Task: estimate the r2SCAN result for CoCu (P3m1).
Answer: elastic constant (C11) 316 GPa, elastic constant (C12) 148 GPa, elastic constant (C13) 101 GPa, elastic constant (C33) 339 GPa, elastic constant (C44) 59.5 GPa and elastic constant (C14) -22.8 GPa

Task: estimate the r²SCAN+rVV10 result for C$_8$H$_{10}$Cl$_2$O$_4$Pb$_2$ (P2$_1$/c, No. 14).
Answer: elastic constant (C11) 63.2 GPa, elastic constant (C12) 20.1 GPa, elastic constant (C13) 19.3 GPa, elastic constant (C22) 40.0 GPa, elastic constant (C23) 18.2 GPa and elastic constant (C33) 35.3 GPa

Task: estimate the r²SCAN+U result for AlVO$_3$ (P-1, No. 2).
Answer: elastic constant (C44) 106 GPa, elastic constant (C55) 99.1 GPa, elastic constant (C66) 127 GPa, elastic constant (C14) -0.6 GPa, elastic constant (C15) -10.9 GPa and elastic constant (C16) -3.8 GPa

Task: estimate the r²SCAN+rVV10 result for Ag2PTeSe4 (P1).
Answer: elastic constant (C44) 16.3 GPa, elastic constant (C55) 10.4 GPa, elastic constant (C66) 14.8 GPa, elastic constant (C14) 9.0 GPa, elastic constant (C15) 6.3 GPa and elastic constant (C16) -4.9 GPa

Task: estimate the r2SCAN result for BaIr$_2$Al$_2$ (P4/nmm, No. 129).
Answer: elastic constant (C11) 164 GPa, elastic constant (C12) 62.4 GPa, elastic constant (C13) 78.0 GPa, elastic constant (C33) 125 GPa, elastic constant (C44) 41.0 GPa and elastic constant (C66) 41.8 GPa

Task: estimate the r2SCAN result for Ti4Fe2Ga5 (P2/m).
Answer: elastic constant (C11) 213 GPa, elastic constant (C12) 67.6 GPa, elastic constant (C13) 85.9 GPa, elastic constant (C22) 176 GPa, elastic constant (C23) 72.9 GPa and elastic constant (C33) 221 GPa

Q: What does r2SCAN give for Mg4NiSb (Immm) (remark: elastically unstable)?
A: The elastic constant (C44) is 23.7 GPa, the elastic constant (C55) is -18.0 GPa and the elastic constant (C66) is -8.3 GPa.

Q: What does r2SCAN give for Y$_7$Zn (P4/mmm, No. 123)?
A: The elastic constant (C11) is 86.0 GPa, the elastic constant (C12) is 12.8 GPa, the elastic constant (C13) is 31.7 GPa, the elastic constant (C33) is 59.9 GPa, the elastic constant (C44) is 38.8 GPa and the elastic constant (C66) is 19.8 GPa.

Task: estimate the r2SCAN result for Ca$_2$PdAg (P2$_1$/m, No. 11).
Answer: elastic constant (C11) 71.5 GPa, elastic constant (C12) 40.4 GPa, elastic constant (C13) 29.0 GPa, elastic constant (C22) 72.2 GPa, elastic constant (C23) 39.4 GPa and elastic constant (C33) 58.8 GPa

Task: estimate the r2SCAN result for CeCoAl (C2/m, No. 12).
Answer: elastic constant (C46) 0.8 GPa

Task: estimate the r2SCAN result for La$_3$Zn$_2$Sn$_2$ (Immm, No. 71).
Answer: elastic constant (C11) 114 GPa, elastic constant (C12) 32.5 GPa, elastic constant (C13) 36.0 GPa, elastic constant (C22) 87.3 GPa, elastic constant (C23) 38.6 GPa and elastic constant (C33) 110 GPa

Q: What does r²SCAN+rVV10 give for C$_8$H$_{10}$N$_4$NiO$_6$S$_2$ (P-1, No. 2)?
A: The elastic constant (C11) is 69.2 GPa, the elastic constant (C12) is 33.5 GPa, the elastic constant (C13) is 21.0 GPa, the elastic constant (C22) is 42.9 GPa, the elastic constant (C23) is 31.2 GPa and the elastic constant (C33) is 67.4 GPa.